{"formula": "a single Zn adatom at an A step (with a square microfacet) of Pd(111)", "xc": "PBEsol", "distance to the nearest Pd atom (at the step's foot) [Å]": 2.49, "Bader charge (at the step's foot) [e]": 0.43, "magnitude of its Hirshfeld spin moment (at the step's foot) [μB]": 0.00}